Simulation summary

At the LAK on r²SCAN geometries level, an In atom (bonded to 5 O; to 6 O without the defect; 2.47 Å from the defect) at an O vacancy (charge +2; the missing O was bonded to 2 In and 1 Ga; nearest metals In at 2.5 Å, Ga at 3.0 Å, In at 3.0 Å, Zn at 3.1 Å and In at 3.3 Å) in amorphous InGaZnO4 of low density (5.53 g/cm³) (remark: such values missed their lab check, which had only other elements; a learned potential made the glass) shows a ¹¹⁵In nuclear quadrupole coupling constant (C_Q) of 242 MHz.